formula  space group  theory  onset of strong absorption (10 per μm) [eV]  reflectance at 589 nm [%]  refractive index at 589 nm  extinction coefficient at 589 nm  refractive index at 193 nm  extinction coefficient at 193 nm
AgSbSe  Pnma  MN15-L  1.272  34.90  3.565  1.032  1.794  1.940